LaAuTe [P4/nmm] | DFT (r2SCAN) | formation energy from the elements: -1.33 eV/atom
ZrTi2S5Se [P3m1] | r²SCAN+D3(BJ) (remark: doubtful: the gap is so narrow that the bands may be crossed or inverted) | calculated lowest direct band-gap energy E_dir: 0.194 eV